tetragonal Zn₂AsI in I-42d / r2SCAN meta-GGA / shear modulus μ: 18 GPa / Young's modulus: 48 GPa